DFT results

r2SCAN meta-GGA predicts that Hg (Im$\bar{3}$m) (r2SCAN lattice parameters and atomic positions) (remark: the lattice has imaginary phonons at 295 K in one or more functionals) has an average carrier speed at the Fermi level of 12.3 ×10⁵ m/s.

PBE0-D3(BJ)//ωB97X-D3(BJ) gives the gas-phase dissociation TeH(vinyl) → Te(vinyl) + H (remark: not checked against measurements) a ΔE$_{diss}$(0 K) of 2.58 eV.

LAK on r2SCAN geometries gives a Ga atom (bonded to 4 O; 3.24 Å from the defect) at interstitial H (charge -1; as H on metal; nearest metals Ga at 1.7 Å, Zn at 1.8 Å, Zn at 2.6 Å, In at 3.0 Å and Ga at 3.1 Å) in InGaZnO$_4$ quenched into the amorphous state at 270 K ps⁻¹ (remark: such values missed their lab check; a learned potential made the glass; usually not the lowest form at this charge) a ⁷¹Ga C_Q of 25.4 MHz.

PBEsol on rescaled r2SCAN geometries gives a freestanding 1.21-nm-thick (100)-oriented thin film of TaAs (I4$_1$md) (7 monolayers) (remark: not checked against measurements) an excess energy with respect to bulk at 0 K of 0.457 eV per atom and an excess energy per unit nominal surface area at 0 K of 2.57 J m-2.

PBE0-D3(BJ)//ωB97X-D3(BJ) gives the gas-phase dissociative ionization e⁻ + C2F → CF + C⁺ + 2 e⁻ (parent molecule: fluoroethynyl radical) (remark: not checked against measurements) a thermochemical reaction threshold ΔE(0 K) of 16.96 eV.

HSE06 on r2SCAN geometries predicts that 3C-SiC (F-43m) with Al on 3.12% of the C sites (1.5×10²¹ cm⁻³) (periodic array of neutral dopants, at the undoped r2SCAN lattice, no spin-orbit coupling) (remark: not checked against measurements; the valence band edge is ill-defined) has a calculated mean energy of the lowest majority-spin impurity band in the gap (above the valence band edge) of 0.60 eV, a calculated bottom of the lowest majority-spin impurity band in the gap (above the valence band edge) of 0.55 eV, a calculated top of the lowest majority-spin impurity band in the gap (above the valence band edge) of 1.22 eV, a filling fraction of the lowest in-gap impurity band in the majority spin channel of 100 %, a share on Al of the lowest majority-spin impurity band in the gap of 21 % and a share on Al's neighbors of the lowest majority-spin impurity band in the gap of 33 %.

LAK on r2SCAN geometries gives an O atom (bonded to 2 In and 1 Ga; 2.96 Å from the defect) at an O vacancy holding one H (charge -1; as H on metal; the missing O was bonded to 4 In; nearest metals In at 1.9 Å, In at 2.4 Å, In at 2.7 Å, In at 2.9 Å and In at 3.5 Å) in amorphous In-Ga-Zn oxide (In:Ga:Zn = 2:1:1) (remark: such values missed their lab check; a learned potential made the glass; it may ionize in a larger cell; metals trap two of the electrons, and in HSE06 such forms are almost never as stable as charge +1) a nuclear quadrupole coupling constant C_Q of ¹⁷O of 5.45 MHz.

r2SCAN meta-GGA gives a freestanding [100]-oriented nanowire, 1.71 nm in diameter, of NiAl (Pm$\bar{3}$m) (56 atoms per unit cell, composition Al$_{28}$Ni$_{28}$) a mean relative bond-length change Δd/d$_0$ on relaxing the ideal bulk-truncated structure of -0.7 % and a maximum internuclear distance across the wire of 16.0 Å.

r2SCAN on r2SCAN+rVV10 geometries predicts that one Kr atom in amorphous SiO$_2$ (densified) (most stable site in a single supercell, center 2.73 Å from the nearest unperturbed host atom, shortest guest–host distance d(Kr–O) = 2.93 Å) (remark: not checked against measurements; the glass is a bond-switching model) has a solution energy (relative to the free gas, negative if bound) of 0.56 eV.

optB88-vdW//rev-vdW-DF2 predicts that MoOCl4 adsorbed on Mo(110) precovered with 23.2 B per nm² (1.12 nm² cell) (remark: the same calculation in rev-vdW-DF2 missed its lab check on clean surfaces; an adsorbed state may be short-lived; it may split as it lands; it binds differently on the clean surface) has a shift in adsorption energy vs. the clean surface (positive if weaker) of 3.86 eV.

r2SCAN+rVV10 on rescaled rev-vdW-DF2 geometries gives As_Al in Al$_3$Ti(110) (Al termination, depth 5.4 Å) (remark: the same calculation in rev-vdW-DF2 missed its lab check on pure metals) an energy change on replacing one aluminum atom with arsenic drawn from gaseous AsH$_3$ less 3/2 H$_2$, the removed atom going to solid aluminum of -0.84 eV.

HSE06 hybrid DFT gives interstitial K in ZrO2 (P42/nmc) (with the pure elements as reservoirs) (remark: a lower state may be missing; not checked against measurements) a midgap formation energy of 4.55 eV, a stable charge state q at midgap E$_F$ of 1 e, a formation energy E$_f$ of the defect with charge +1 for a Fermi level at the top of the valence band of 1.68 eV and a formation energy E$_f$ of the defect with charge 0 for a Fermi level at the top of the valence band of 6.76 eV.

r2SCAN+rVV10 gives the 180° domain wall on the (21$\bar{3}$0) plane in wurtzite Al$_{0.167}$Ga$_{0.833}$N (kinked IDB*, kink spacing 2½ cells, migrating by kink motion, single random configuration of 216 sites) an a$_{single}$-domain of 3.164 Å and a unit-cell parameter c in the single-domain state of 5.145 Å.

r2SCAN+rVV10 gives a shorted ZrO$_2$-based FeCAP (Pca21 phase, (001) orientation) with NiSi$_2$(001) electrodes terminated by silicon (8 cation layers thick, fluorite-type NiSi$_2$ strained to match the film, abrupt interfaces, single domain, polarization relative to cubic fluorite) (remark: not checked against measurements; the electrode is strained by up to 5.8%; an electrode reconstructed) a polarisation along the film normal at mid-thickness as a proportion of its bulk value of 99 %.

HSE06 on r2SCAN geometries gives an O atom (bonded to 3 In and 1 Ga at 1.95 to 2.18 Å) in amorphous InGaZnO_x (In/Ga/Zn molar ratio 3/1/1) (defect-free quenched configuration #3) (remark: such values missed their lab check; a learned potential made the glass) a nuclear quadrupole coupling constant C_Q of ¹⁷O of 2.36 MHz.

r2SCAN+rVV10 gives rutile TiO$_2$ ((100) film strained 25% of the way to the lattice of MoO2, space group Pnnm, the ideal rutile cell's axes) (remark: not checked against measurements) a length of lattice vector a of 4.574 Å, a b-axis lattice constant of 4.650 Å, a unit-cell edge length c of 2.908 Å and a cell volume per formula unit of 30.92 Å³.